amorphous HfO2 on amorphous InGa3Zn2O8, O vacancy with added 2 F (charge 0; 2.4 Å into the amorphous InGa3Zn2O8 from the interface; nearest its centre are F at 1.0 Å, F at 1.4 Å and Ga at 1.6 Å) in a stack by PBEsol on HSE06 geometries (remark: atoms' shifts narrowly missed their lab check; one small model of the interface) → initial-state O 1s CLS due to the defect, average of 2 atoms at r = 2.9 Å from the defect center, the 2nd highest of 3 sets at that distance 0.01 eV, change in O 1s binding energy on introducing the defect (initial-state model, single-atom value, highest among 3 kinds of site 2.9 Å from the defect centre) 0.15 eV, initial-state contribution to the defect-induced Ga 2p binding-energy shift of an atom 3.0 Å from the defect's center -0.18 eV, initial-state contribution to the defect-induced Zn 2p binding-energy shift of an atom 3.3 Å from the defect's center 0.18 eV, initial-state contribution to the defect-induced O 1s binding-energy shift of an atom 3.4 Å from the defect's center -0.01 eV, initial-state contribution to the defect-induced Zn 2p binding-energy shift of an atom 3.4 Å from the defect's center 0.06 eV
amorphous Al2O3 film on amorphous InGaZnO4, O vacancy with added 2 F (charge 0; 2.3 Å into the amorphous Al2O3 from the interface; nearest its centre are F at 1.0 Å, F at 1.3 Å and Al at 1.6 Å) in a stack by PBEsol on HSE06 geometries (remark: atoms' shifts narrowly missed their lab check; one small model of the interface) → initial-state contribution to the defect-induced O 1s binding-energy shift of an atom 3.4 Å from the defect's center 0.18 eV, initial-state contribution to the defect-induced O 1s binding-energy shift of an atom 3.5 Å from the defect's center 0.08 eV, initial-state contribution to the defect-induced Al 2p binding-energy shift of an atom 3.7 Å from the defect's center -0.22 eV, initial-state contribution to the defect-induced O 1s binding-energy shift of an atom 3.7 Å from the defect's center -0.20 eV, initial-state contribution to the defect-induced O 1s binding-energy shift of an atom 3.8 Å from the defect's center -0.50 eV, initial-state contribution to the defect-induced Ga 2p binding-energy shift of an atom 4.0 Å from the defect's center 0.11 eV
m-HfO2(010) between two Mo(110) contacts (5.6 extra O/nm²), Mg on Hf's site (3.2 Å into the monoclinic HfO2(010) from the electrode's outer plane; nearest its centre are Mg at 0.0 Å, O at 2.0 Å and O at 2.0 Å) in a stack by PBEsol on r2SCAN geometries (remark: atoms' shifts narrowly missed their lab check; one small model of the interface) → initial-state contribution to the defect-induced O 1s binding-energy shift of an atom 2.5 Å from the defect's center -0.60 eV, initial-state contribution to the defect-induced Hf 4f binding-energy shift of an atom 3.2 Å from the defect's center -0.24 eV, initial-state contribution to the defect-induced Hf 4f binding-energy shift of an atom 3.3 Å from the defect's center -0.19 eV, defect-induced initial-state Hf 4f binding-energy shift averaged over 2 atoms 3.4 Å from the defect center (lower-valued of 2 site types at that distance) -0.31 eV, defect-induced initial-state Hf 4f binding-energy shift for one atom 3.4 Å from the defect center (higher-valued of 2 site types at that distance) -0.26 eV, initial-state contribution to the defect-induced Mo 3d binding-energy shift of an atom 3.5 Å from the defect's center 0.11 eV
SiO2 on Si0.75Ge0.25(110) biaxially strained to the Si lattice constant, Si dangling bond (backed by three O) with B in place of the Si (charge 0; 4.1 Å into the amorphous SiO2 from the interface; nearest its centre are B at 0.0 Å, O at 1.4 Å and O at 1.4 Å) in a stack by PBEsol on HSE06 geometries (remark: atoms' shifts narrowly missed their lab check; one small model of the interface) → initial-state contribution to the defect-induced O 1s binding-energy shift of an atom 3.4 Å from the defect's center 0.03 eV, average initial-state O 1s BE shift due to the defect for 2 atoms 3.5 Å from its center 0.01 eV, initial-state contribution to the defect-induced O 1s binding-energy shift of an atom 3.6 Å from the defect's center -0.02 eV, initial-state contribution to the defect-induced O 1s binding-energy shift of an atom 3.7 Å from the defect's center 0.02 eV, initial-state contribution to the defect-induced O 1s binding-energy shift of an atom 3.8 Å from the defect's center 0.02 eV, initial-state contribution to the defect-induced O 1s binding-energy shift of an atom 3.9 Å from the defect's center 0.04 eV
Hf0.5Zr0.5O2 (orthorhombic, (100) orientation) on SiO2 (amorphous), interstitial H (charge +1; 1.0 Å into the amorphous SiO2 from the interface; nearest its centre are H at 0.0 Å, O at 1.0 Å and O at 2.1 Å) in a stack by PBEsol on HSE06 geometries (remark: atoms' shifts narrowly missed their lab check; one small model of the interface; the alloy is an ordered stand-in) → initial-state contribution to the defect-induced O 1s binding-energy shift of an atom 1.0 Å from the defect's center 0.88 eV, initial-state contribution to the defect-induced O 1s binding-energy shift of an atom 2.1 Å from the defect's center 0.25 eV, initial-state contribution to the defect-induced Si 2p binding-energy shift of an atom 2.5 Å from the defect's center 0.44 eV, initial-state contribution to the defect-induced O 1s binding-energy shift of an atom 2.7 Å from the defect's center 0.46 eV, initial-state contribution to the defect-induced O 1s binding-energy shift of an atom 2.8 Å from the defect's center 0.21 eV, initial-state contribution to the defect-induced Zr 3d binding-energy shift of an atom 2.9 Å from the defect's center 0.27 eV